Computed values

Within Boltzmann equation in r2SCAN+rVV10, Ga4CdAs4S (R3m) is found to have a coherence fraction κ_C/(κ_P + κ_C) at 300 K from r2SCAN BTE calculations of 1.00 %, an anisotropy factor κ_lat(max)/κ_lat(min) at T = 300 K from the BTE with the r2SCAN meta-GGA of 2.10, a lattice thermal conductivity along the least conductive direction at 300 K (BTE, r2SCAN) of 9.01 W m-1 K-1, an average relative linewidth ⟨Γ/ω⟩ at 300 K from the r2SCAN phonon Boltzmann equation of 0.70 % and an orientation-averaged phonon thermal conductivity at 300 K from r²SCAN Boltzmann transport calculations of 15.62 W m-1 K-1.
Within Boltzmann equation in r2SCAN, Bi2MgO6 (P42/mnm) is found to have a coherence fraction κ_C/(κ_P + κ_C) at 300 K from r2SCAN BTE calculations of 1.83 %, an anisotropy factor κ_lat(max)/κ_lat(min) at T = 300 K from the BTE with the r2SCAN meta-GGA of 1.04, a lattice thermal conductivity along the least conductive direction at 300 K (BTE, r2SCAN) of 13.29 W m-1 K-1, an average relative linewidth ⟨Γ/ω⟩ at 300 K from the r2SCAN phonon Boltzmann equation of 1.21 % and an orientationally averaged κ_lat at 300 K from r2SCAN of 13.5 W m-1 K-1.
AlTe (P63/mmc) was studied in Boltzmann equation in r2SCAN+rVV10, where its coherence fraction κ_C/(κ_P + κ_C) at 300 K from r2SCAN BTE calculations equals 0.00 %, its anisotropy factor κ_lat(max)/κ_lat(min) at T = 300 K from the BTE with the r2SCAN meta-GGA equals 13.74, its lattice thermal conductivity along the least conductive direction at 300 K (BTE, r2SCAN) equals 1.75 W m-1 K-1, its average relative linewidth ⟨Γ/ω⟩ at 300 K from the r2SCAN phonon Boltzmann equation equals 0.50 % and its orientation-averaged phonon thermal conductivity at 300 K from r²SCAN Boltzmann transport calculations equals 16.65 W m-1 K-1.
Within Boltzmann equation in r2SCAN, PbZn2SiAs4 (I-4) is found to have a coherence fraction κ_C/(κ_P + κ_C) at 300 K from r2SCAN BTE calculations of 0.81 %, an anisotropy factor κ_lat(max)/κ_lat(min) at T = 300 K from the BTE with the r2SCAN meta-GGA of 1.15, a lattice thermal conductivity along the least conductive direction at 300 K (BTE, r2SCAN) of 8.03 W m-1 K-1, an average relative linewidth ⟨Γ/ω⟩ at 300 K from the r2SCAN phonon Boltzmann equation of 0.84 % and an orientation-averaged phonon thermal conductivity at 300 K from r²SCAN Boltzmann transport calculations of 8.86 W m-1 K-1.
Within Boltzmann equation in r2SCAN+rVV10, Ca4TeSe3 (R3m) is found to have a coherence fraction κ_C/(κ_P + κ_C) at 300 K from r2SCAN BTE calculations of 4.00 %, an anisotropy factor κ_lat(max)/κ_lat(min) at T = 300 K from the BTE with the r2SCAN meta-GGA of 2.33, a lattice thermal conductivity along the least conductive direction at 300 K (BTE, r2SCAN) of 1.26 W m-1 K-1, an average relative linewidth ⟨Γ/ω⟩ at 300 K from the r2SCAN phonon Boltzmann equation of 2.02 % and an average lattice thermal conductivity at 300 K (r2SCAN+rVV10) of 2.39 W m-1 K-1.
Within Boltzmann equation in r2SCAN+D4, SiSeS (P21/c) is found to have a coherence fraction κ_C/(κ_P + κ_C) at 300 K from r2SCAN BTE calculations of 2.20 %, an orientation-averaged phonon thermal conductivity at 300 K from r²SCAN Boltzmann transport calculations of 3.23 W m-1 K-1, a r2SCAN+vdW average phonon linewidth-to-frequency ratio at 300 K of 1.0 %, a lattice thermal conductivity along the least conductive direction at 300 K (BTE, r2SCAN) of 0.76 W m-1 K-1 and a lattice thermal conductivity anisotropy κ_max/κ_min at 300 K (dispersion-corrected r2SCAN) of 7.9.
Within Boltzmann equation in r2SCAN, Dy3TlTe2 (Immm) is found to have a coherence fraction κ_C/(κ_P + κ_C) at 300 K from r2SCAN BTE calculations of 1.38 % and an average relative linewidth ⟨Γ/ω⟩ at 300 K from the r2SCAN phonon Boltzmann equation of 0.64 %.
Within Boltzmann equation in r2SCAN, IrAsS (Pca21) is found to have a coherence fraction κ_C/(κ_P + κ_C) at 300 K from r2SCAN BTE calculations of 0.16 %, an anisotropy factor κ_lat(max)/κ_lat(min) at T = 300 K from the BTE with the r2SCAN meta-GGA of 1.13, a lattice thermal conductivity along the least conductive direction at 300 K (BTE, r2SCAN) of 32.18 W m-1 K-1, an average relative linewidth ⟨Γ/ω⟩ at 300 K from the r2SCAN phonon Boltzmann equation of 0.21 % and an orientationally averaged κ_lat at 300 K from r2SCAN of 34.45 W m-1 K-1.